DFT (r2SCAN) predicts that HfFeAl [Imma] has a volume of 15.7 A^3/atom.

r²SCAN+rVV10 gives Zn₂Ti₃O₈ [P6₃mc] a volume of 10.8 A^3/atom.

r²SCAN+rVV10 predicts that Sr₃CaBi₁₂ [Im3̄m] has a volume of 31.3 A^3/atom.

r²SCANh predicts that Ca₁₆La₇BeSb₈O₄₈ [P1] has a volume of 13.7 A^3/atom.

r²SCAN+rVV10 predicts that Hg₅Cd₃₁Te₂₈Se₈ [P4̄m2] has a volume of 33.0 A^3/atom.

DFT (r2SCAN) gives W₃Ni₂Ir₃ [Amm2] a volume of 13.9 A^3/atom.

r²SCAN+U predicts that Ni₅SiO₇ [R3m] has a volume of 9.4 A^3/atom.

r²SCAN+rVV10 predicts that Cs2MgP2S6 [P21/c] has a volume of 26.9 A^3/atom.

DFT (r2SCAN) gives Pt₈GaAlGe₆ [Pm] a volume of 16.2 A^3/atom.

DFT (r2SCAN) predicts that LiZr₂N₃ [C2/m] has a volume of 11.8 A^3/atom.

r²SCAN+rVV10 gives YBe₂B₁₃ [C2/m] a volume of 7.9 A^3/atom.

r²SCAN+rVV10 predicts that NiTe3 [P-3m1] has a volume of 24.6 A^3/atom.

DFT (r2SCAN) predicts that Ag₅Ga₆O₁₂ [I4̄] has a volume of 13.8 A^3/atom.

DFT-PBEsol gives RbTh₂(AsO₄)₃ [C2/c] a volume of 14.6 A^3/atom.

DFT (r2SCAN) gives Ba₆PbCo₂W₃O₁₈ [P3̄m1] a volume of 14.4 A^3/atom.

hybrid DFT (HSE06) predicts that RbNa₂LiSc₄O₈ [R3m] has a volume of 12.2 A^3/atom.